DFT results

Compound & Space group & Case & Theory & Density of states within about 0.4 eV of the Fermi level [states/eV per atom] \\
\hline
Zn3MgBa2Si4 & P-4m2 & Ga_Zn (4-fold site), sublattice concentration 1/12 & hybrid DFT (HSE06) & 0.181 \\